First-principles data

crystal  system  functional  remark  shortest Fe-Fe internuclear distance in the cluster [Å]  d$_{min}$(Te_surf) [Å]  Bader charge transfer from the cluster to the support (positive when the cluster loses electrons) [e]  cluster net spin magnetic moment from Hirshfeld analysis [Bohr magnetons]  cluster–support adhesion energy, E$_{adh}$ (gas-phase cluster fixed in the adsorbed geometry as reference, positive for binding) [eV]
Fe_6 cluster on 1L-MoTe$_{2}$  lowest flat-lying form  r2SCAN+rVV10  the flat form isn't level  2.32  2.53  0.98  18.7  4.52